| formula | symmetry | case | functional | remark | isotropic HFCC of titanium-47 [MHz] | dipolar hyperfine constant T for ⁴⁷Ti (A∥ = a_iso + 2T) [MHz] |
|---|---|---|---|---|---|---|
| rutile TiO2 | P42/mnm | Ru on Ti's site, charge +1, spin 3/2, about D2h symmetry, nucleus: Ti with 6 O at 1.90 to 2.00 Å, 3.01 Å from the atom with the most spin, mean of 2 alike | PBEsol on HSE06 geometries | hardly checked against measurements for such a metal | -3.92 | -0.52 |